Simulation summary

| Formula | Space group | System | Functional | Remark | Result |
|---|---|---|---|---|---|
| BaZrS3 | C2/m | - | r2SCAN | - | crystal density 4.122 g/cm³; average distance from each atom to its closest neighbor 2.683 Å; a-axis lattice constant 12.07 Å; b lattice parameter 6.921 Å; unit-cell parameter c 6.383 Å; angle between the a and c axes of the conventional cell 101.1 deg |
| LaCoCd$_5$ | No. 123 | - | PET-OMat-S (machine-learned potential) | without LO-TO splitting | highest Γ-point phonon frequency 169 cm^-1 |
| InAl$_2$P$_3$ | No. 156 | -0.5% (0001) biaxial strain | revM06 | - | calculated minimum vertical band gap 4.135 eV |
| tetragonal YNbO$_4$ | - | uniaxial [001] strain of -0.75% | PBEsol | - | total energy per atom referenced to zero strain 0.408 meV per atom; σ (uniaxial, tension positive) -1.444 GPa |
| ordered ZnS$_{0.5}$Te$_{0.5}$ | No. 156 | [0001] axis strained by +3%, remaining dimensions unchanged | sX-LDA | - | calculated minimum vertical band gap 0.776 eV |
| Zr$_3$CdC | No. 221 | - | PBEsol | - | volume 19 Å^3/atom |
| CsHF | No. 12 | at 4.5 GPa | PBEsol | - | lowest zone-center optical phonon frequency (negative if imaginary) 34.68 cm^-1; average electronic part of the relative permittivity 2.642; static refractive index n(0) averaged over directions 1.625 |
| NbPtGa | F-43m | -1% uniaxial strain along [001] | PET-OMAD-S (machine-learned potential) | - | volume 18 Å^3/atom |
| TaPt | No. 51 | uniaxial [001] strain of +2% | PBEsol | - | near-Fermi-level density of states (DOS, window half-width ≈ 0.2 eV) 0.831 states/eV per atom; ⟨v$_F$⟩ 3.844 10⁵ m/s; total energy per atom referenced to zero strain 6.713 meV per atom; σ (uniaxial, tension positive) 6.657 GPa |
| Mg3SSe2 | Immm | at 5 GPa | r2SCAN | - | d$_{max}$ from S to its first coordination shell 2.635 Å; volume strain ε$_V$ -6.014 % |
| LiCu$_3$TiSe$_4$ | No. 215 | - | PET-MAD-S 1.6 (machine-learned potential) | - | G$_{VRH}$ 20.30 GPa; Young's modulus (Voigt–Reuss–Hill average) 53.23 GPa; C$_{11}$ 81.08 GPa; C$_{12}$ 30.03 GPa; C$_{44}$ 17.40 GPa; ν$_{VRH}$ 0.311 |
| LaFCl$_2$ | No. 194 | - | HSE06+D3 | - | calculated bandgap 6.0 eV |